Q: What does r²SCAN+rVV10 give for a surface Rh atom (bonded to 9 Rh, and to N of the adsorbate; 0.2 Å above the adsorbate-free surface's top heavy atom) beside intact adsorbed NF3 on pristine rhodium (111) substrate (1.01 nm⁻² coverage) (remark: at best metastable, as a reacted form is lower)?
A: The smallest bonded Rh–Rh distance is 2.70 Å, the Rh-Rh bond length (max) is 2.78 Å and the interatomic distance of the Rh-N bond (substrate to adsorbate) is 1.98 Å.